Within r²SCAN+rVV10, Cs2SnI6 (Fm-3m, no. 225) is found to have an energy spacing of the two uppermost valence bands of 0.00 eV.